Simulation summary

We ran SG4 on C₂H₅O₃Re [P2₁/c] (at 1.5 GPa) (remark: doubtful) and found that its electron effective mass m* is 5.39 m0. When V5Te4 [I4/m] is calculated with BEEF-vdW (remark: doubtful), the total magnetic moment per atom is 0.90 μB/atom. We ran G0W0+BSE on SrBi₂O₆ [P3̄1m] and found that its ground-state direct-exciton binding energy is 0.619 eV, its lowest bright exciton energy is 2.660 eV and its onset energy of strong light absorption (abs. coeff. 10/μm) is 2.566 eV. When Ti₅Co [P4/mmm] is calculated with HSEsol, the total magnetic moment per atom is 0.05 μB/atom.